Simulation summary

Ga₂SeS (P1, triclinic) was studied in r2SCAN+D3(BJ), where its mean distance from Se to its 3 nearest neighbours equals 2.449 Å. Within SCAN+rVV10, ZnCuTeF (P4/nmm, tetragonal) is found to have a density of states within about 0.2 eV of the Fermi level of 0.286 states/eV per atom. L12 Ni₃Sn (Pm-3m, cubic) (uniaxial [001] strain of -0.8%) was studied in PBEsol+DMFT, where its largest lasting moment of a d shell in the paramagnet equals 0.095 μB, its largest instantaneous moment of a d shell equals 0.988 μB and its mass enhancement of the quasiparticles equals 1.598. Within DFT (r2SCAN), TlIn₄I₂Br₃ (Imm2, orthorhombic) is found to have a volume of 39.0 Å³ per atom.